Calculated properties

When the SiF4/Si0.5Ge0.5(100) adsorption system, clean p(2×2) substrate with buckled dimers (coverage 0.82 per nm², reacted: split into SiF3 (on Ge) and F (on Si), 1 Si-F bond opened) is calculated with RPBE-D3//r²SCAN+rVV10 (remark: the same calculation in r2SCAN+rVV10 missed its lab check; one random arrangement of the alloy; other products may be lower), the energy of reactive adsorption from the gas phase, negative for exothermic adsorption is -1.17 eV.
We ran PBE0-D3(BJ)//ωB97X-D3(BJ) on the gas-phase dissociation SiCpH3 → SiH3 + Cp (remark: not checked against measurements) and found that its 0 K bond dissociation energy is 2.86 eV.
When CH3C(CH2)C(CH3)CH3 surface species on a RuAl(100) slab with aluminum termination is calculated with r²SCAN+rVV10//rev-vdW-DF2 (remark: the same calculation in rev-vdW-DF2 missed its lab check), the reaction energy of formation from gaseous CH4 and gaseous H2 is 4.33 eV.
We ran PBE0-D3(BJ)/SMD//B3LYP-D4 with no outer waters on the aqueous conversion of [HfCl(OH)(H2O)6]²⁺ (dodecahedral, singlet) to [HfCl(OH)(H2O)4]²⁺ (octahedral, singlet) (balanced by liquid water) (remark: not checked against measurements) and found that its standard Gibbs energy change at 25 °C is -3.0 kJ/mol.
When an additional O atom in a-Ru50Ta50 (mean over cells, no tunneling) is calculated with PBEsol + harmonic transition-state theory on rescaled r²SCAN geometries and vibrations (remark: not checked against measurements; for H in metallic glasses such barriers are mostly above the measured ones; a learned potential made the glass; may be off by several orders of magnitude), the base-10 logarithm of the diffusivity in m²/s at 25 °C is -34.0, the base-10 logarithm of the diffusivity in m²/s at 100 °C is -28.5 and the base-10 logarithm of the diffusivity in m²/s at 400 °C is -18.7.
When the surface reaction BH2N(CH3)2_ads → BHN(CH3)2_ads + H_ads on single-crystal W(110) is calculated with RPBE//rev-vdW-DF2, the forward barrier Ea,fwd, referenced to the adsorbed reactant is 0.39 eV and the transition-state energy relative to the gas-phase reactant is -1.20 eV.
We ran transition-state theory on rev-vdW-DF2//r²SCAN+rVV10 on the reaction O-H* + MoCl5 → O-MoCl4* + HCl on 4H-SiC(0001) surface with one OH group bonded to each topmost Si (0.98 nm² cell, gas at 10 Pa) (remark: this method missed its lab check on sticking probabilities; a higher saddle may lie on the way; on the hexagonally stacked one of this polytype's two terraces) and found that its Ea(from adsorbed state, 250 °C) in the Arrhenius rate law is 0.60 eV, its log10(k/s⁻¹) from the adsorbed state at 250 °C is 4.7, its log10(k_rev/s⁻¹) at 250 °C is 4.5 and its log10 of the reaction probability per surface collision at 250 °C is -9.4.
We ran HSE06 on r²SCAN geometries on an In atom (bonded to 6 O at 2.07 to 2.40 Å) in amorphous In-Ga-Zn oxide (In:Ga:Zn = 2:1:1) (defect-free, quenched sample 1) (remark: such values missed their lab check, which had only other elements; a learned potential made the glass) and found that its ¹¹⁵In quadrupolar coupling constant C_Q is 276 MHz.
When aniline adsorbed on hydroxylated m-ZrO2(-111), bridging OH coverage 4.5 nm⁻² (1.33 nm² cell) is calculated with transition-state theory on optB88-vdW//r²SCAN+rVV10 (remark: not checked against measurements; includes a rearrangement of the surface), the Ea(molecular desorption, 250 °C) in the Arrhenius rate law is 1.53 eV, the 150 °C rate constant for desorption as the intact molecule, as log10(k/s⁻¹) is -0.5, the 250 °C rate constant for desorption as the intact molecule, as log10(k/s⁻¹) is 3.0, the 350 °C rate constant for desorption as the intact molecule, as log10(k/s⁻¹) is 5.3 and the 450 °C rate constant for desorption as the intact molecule, as log10(k/s⁻¹) is 7.0.
We ran r²SCAN+rVV10 on the reaction Ru(tmm)(CO)3 → Ru(tmm)(CO)2* + CO* (Ru(tmm)(CO)3 = tricarbonyl(trimethylenemethane)ruthenium) at a full inhibitor layer of N,N-dimethylaniline (bound by PhNMe2 → C8H10N* + ½ H2; 2.2 per nm²) on clean TiN(100) (1.78 nm² cell) (remark: not checked against measurements; its electronic state is in doubt) and found that its barrier height measured from the adsorbed state is 1.98 eV.
We ran r2SCAN on an O atom (neighbours Ga at 1.80 Å (which has 4 O), Zn at 1.88 Å (4 O), Zn at 1.96 Å (4 O); 2.3 Å from the defect) at interstitial H (charge 0; as H on metal; nearest metals Zn at 1.8 Å, Zn at 2.1 Å, Ga at 2.4 Å, Zn at 2.4 Å and Zn at 2.9 Å) in amorphous mixed oxide of indium, gallium and zinc in the atomic proportions 1:1:4 (remark: a learned potential made the glass; this form is never the stable one in HSE06) and found that its one-third of the trace of the ¹⁷O hyperfine tensor is -57.9 MHz, its smallest-magnitude principal component of the oxygen-17 hyperfine interaction is -38.6 MHz, its intermediate-magnitude ¹⁷O A-tensor principal component is -39.2 MHz and its ¹⁷O HFC tensor principal value of greatest magnitude is -95.9 MHz.
When BaPdSi3 [No. 107] (r2SCAN structure) is calculated with LAK, the (ρ₀λ)_a, constant mean free path is 13.0 ×10⁻¹⁶ Ω m², the ρλ along the c axis at constant λ is 24.7 ×10⁻¹⁶ Ω m² and the ρλ product (constant mean free path, from the direction-averaged conductivity) is 15.4 ×10⁻¹⁶ Ω m².
We ran r²SCAN+rVV10 on rescaled rev-vdW-DF2 geometries on the O adatom on the Si-terminated NiSi2(111) surface (2.0 O atoms/nm², most stable site) (remark: the same calculation in rev-vdW-DF2 missed its lab check on pure metals) and found that its energy of adsorption per O atom from H2O gas with release of H2 gas (negative for an exothermic process) is 0.06 eV.
When Cu3Au-type TiIr3 (r2SCAN structure) is calculated with LAK, the average Fermi velocity is 5.84 ×10⁵ m/s.
When an O atom (bonded to 2 In and 2 Ga; to 2 In and 1 Ga without the defect; 3.79 Å from the defect) at interstitial H (charge -1; as a hydroxyl; nearest metals Ga at 2.3 Å, Ga at 2.5 Å, In at 2.7 Å, Ga at 2.9 Å and In at 3.1 Å) in amorphous In-Ga-O with In:Ga = 1:2 is calculated with r2SCAN (remark: not checked against measurements; a learned potential made the glass; metals trap two of the electrons, and in HSE06 such forms are almost never as stable as charge +1; without the cell's charged background, about 0.2 eV higher per unit of positive charge; with the core hole its sign may differ), the O 1s binding energy shift in the initial-state approximation, relative to the O mean in the pristine film is 0.57 eV and the initial-state O 1s core-level binding energy shift relative to the same atom in the defect-free structure is 0.56 eV.
When an In atom (neighbours O at 2.06, 2.08, 2.18, 2.20 and 2.37 Å; nearest metal Zn at 3.25 Å; 4.43 Å from the defect) at an O vacancy (charge +1; the missing O was bonded to 2 In and 2 Ga; nearest metals Ga at 1.8 Å, Ga at 2.1 Å, In at 2.2 Å, In at 2.5 Å and Zn at 3.3 Å) in amorphous In-Ga-Zn oxide (In:Ga:Zn = 2:3:1) is calculated with HSE06 on r²SCAN geometries (remark: not checked against measurements; a learned potential made the glass; this method's Ga and In couplings were 30 to 70% too small in two measured radicals; the isotropic part lacks core polarization; this form is never the stable one in HSE06), the isotropic hyperfine interaction with the indium-115 nucleus is 119 MHz, the ¹¹⁵In A-tensor principal value (smallest by absolute value) is 115 MHz, the ¹¹⁵In A-tensor principal value (middle by absolute value) is 115 MHz and the ¹¹⁵In hyperfine interaction along the principal axis of strongest coupling is 127 MHz.
We ran RPBE//rev-vdW-DF2 on cyclo[CH(SiCl2)CHCHCHCH] adsorbed on Si-terminated TiSi(210) (axes b < c < a) (remark: the same calculation in rev-vdW-DF2 missed its lab check) and found that its E_f (vs. HCl(g), SiH4(g), CH4(g), H2(g)) is 4.83 eV.
When O interstitial in amorphous InGaZnO4 (cooling rate 3 K/ps) (mean over 3 sites with 1 In + 2 Ga around the defect's anion, Fermi level at the conduction band minimum, against ½O2) is calculated with HSE06 (remark: a learned potential made the glass; not checked against measurements, and a related check on crystals missed), the E_form, charge state -2 is -1.09 eV.
We ran transition-state theory on optB88-vdW//r²SCAN+rVV10 (no better than guessing on published processes) on the initial uptake of bis(acetylacetonato)dicarbonylruthenium with no inhibitor on clean Ru(0001) surface versus an a-SiO2 surface with 4.1 OH groups per nm² (precursor at 10 Pa) (remark: r2SCAN+rVV10 missed its lab check on sticking probabilities; first steps on ideal surfaces, not a film's selectivity; one patch of a glass that a learned potential made; the slab has a lower form; this approach missed its lab check on selectivity; uptake on Ru(0001) may be too high; uptake on SiO2 is rough) and found that its log10(R_Ru(0001)/R_SiO2) for uptake at 250 °C is 9.8 and its log10(R_Ru(0001)/R_SiO2) for uptake at 350 °C is 8.8.
When a Zn atom (bonded to 4 O at 1.96 to 2.03 Å) in amorphous In-Ga-Zn oxide (In:Ga:Zn = 4:2:3) (defect-free, quenched sample 5) is calculated with r²SCAN with semicore states (remark: such values missed their lab check; a learned potential made the glass), the C_Q(⁶⁷Zn) is -14.2 MHz.
We ran r²SCAN+rVV10 on the reaction SiH3CH3(g) → SiH2CH3* + H* (dissociative adsorption) at the two atoms of one dimer (bare Ge and bare Ge) on clean Ge(001)-2×1, strained by −3.0% in its plane (2.41 nm² cell) (remark: not checked against measurements) and found that its reactant adsorption energy (negative if bound) is -0.51 eV and its energy of the product relative to the separated reactants is -1.60 eV.
We ran rev-vdW-DF2 on an antiparallel bilayer of WS2 on MoS2 midway between AbA BaB and AbA CbC stacking (sites lettered from the bottom, anions in capitals, strained to a common lattice, in an applied vertical field D/ε0, positive upward, atoms held fixed) (remark: not checked against measurements) and found that its energy relative to AbA BaB stacking at 2 V/nm is 21.60 meV per unit cell.
When the gas-phase abstraction CoCl2 + H → CoCl + HCl is calculated with ωB97M-V//ωB97X-D3(BJ) (remark: this method missed its lab check on activation energies; the saddle lies below the separated products), the H(TS) − H(separated reactants) at 298 K on the triplet (S = 1) surface is -101.3 kJ/mol.
When rock-salt MgO with 2 Be for Mg in 16 formula units (one quasi-random cell, (001) film clamped to the lattice of TiN, space group P1) is calculated with PBEsol (remark: not checked against measurements), the calculated band gap is 4.42 eV.
When an O atom (of a hydroxyl; neighbours Ga at 1.81 Å (which has 4 O), In at 2.09 Å (5 O); H at 1.025 Å; 1.02 Å from the defect) at an O vacancy holding two H (charge +2; as one H on metal and a hydroxyl; the missing O was bonded to 1 Ga and 3 Zn; nearest metals Zn at 1.8 Å, Zn at 1.9 Å, Zn at 2.1 Å, Ga at 2.4 Å and In at 3.4 Å) in amorphous mixed oxide of indium, gallium and zinc in the atomic proportions 1:2:1 is calculated with r2SCAN (remark: not checked against measurements; a learned potential made the glass; without the cell's charged background, about 0.2 eV higher per unit of positive charge; with the core hole its sign may differ), the O 1s binding energy shift in the initial-state approximation, relative to the O mean in the pristine film is 0.54 eV and the initial-state O 1s core-level binding energy shift relative to the same atom in the defect-free structure is 0.88 eV.
When the gas-phase dissociative ionization e⁻ + NtBu → (CH3)2CN + CH3⁺ + 2 e⁻ (parent molecule: tert-butylnitrene) is calculated with ωB97M-V//ωB97X-D3(BJ) (remark: not checked against measurements), the thermodynamic threshold (T = 0 K) is 10.49 eV.
When the reaction O-BCl2* + H2O → O-BCl(OH)* + HCl (co-reactant's ligand exchange; following O-H* + BCl3 → O-BCl2* + HCl; the grafted B is bonded to one O of the surface) on α-cristobalite SiO2(101) with 4.9 single silanols per nm² (1.63 nm² cell) is calculated with r²SCAN+rVV10 (remark: not checked against measurements), the reactant adsorption energy (negative if bound) is -0.96 eV, the reaction energy after desorption of the gaseous product, relative to the separated reactants is -0.50 eV, the E(separated products, best site found) − E(separated reactants) is -0.66 eV, the reaction energy excluding product desorption (separated reactants to adsorbed products) is -0.93 eV and the energy cost of desorbing the gaseous product from the surface is 0.42 eV.
We ran ωB97M-V/SMD//B3LYP-D4 on the aqueous oxidation of the Si-Si bond of SiF-Si under the dimer of a nine-atom cage cut from Si(100) and capped with H (a cluster model of silicon) by H2O2 (3 further explicit waters, etchant at 1 mol/L, multistep oxidation) (remark: this method missed its lab check; the change with temperature is unreliable) and found that its activation free energy at 80 °C (largest rise from the reactants or any earlier minimum) is 96.0 kJ/mol and its lg(k/s⁻¹) per bond from Eyring theory at 80 °C and c(etchant) = 1 mol/L is -1.3.
We ran binary-encounter-Bethe (BEB) theory on Hartree-Fock orbitals with an ωB97M-V threshold on gaseous NbO(OH) (name: hydroxooxoniobium) (remark: not checked against measurements; Hartree-Fock's electronic state may differ from DFT's) and found that its maximum total electron-impact ionization cross section is 7.84 Å² and its electron energy at the ionization cross section maximum is 82 eV.
When CH3NH2 on Si-terminated hexagonal MoSi2(10-11) is calculated with rev-vdW-DF2, the shortest adsorbate-to-substrate N–Si bond distance is 1.98 Å, the d(C–H) in the adsorbate is 1.10 Å, the d(C–N) in the adsorbate is 1.49 Å and the maximum N–H bond distance in the adsorbate is 1.04 Å.
When a Ge dangling bond backed by two O and one Ge near the GeO2/Ge(001) interface (model 2) (1.1 Å into the amorphous GeO2 from interface 1, total charge 0, reaction: Ge• + HF → Ge-F + H) is calculated with HISS (remark: one path at one site in one model; a route with other bond changes is lower; an end point may not be fully relaxed; more than one step, with one saddle converged; not checked against measurements), the apparent reaction barrier measured from the isolated neutral dangling bond and gaseous HF is 1.85 eV.
When interstitial Ir in zinc-blende GaAs [F-43m] (net spin 2 μB at charge +1 and 1 μB at charge 0, in a metastable form at charge +1) is calculated with r2SCAN (remark: the spin is unsure; such energies were too low in their lab check), the vertical photoluminescence energy for electron capture at charge +1 is 0.54 eV and the E_abs for hole photoemission to the valence band from q = +1 (vertical) is 0.42 eV.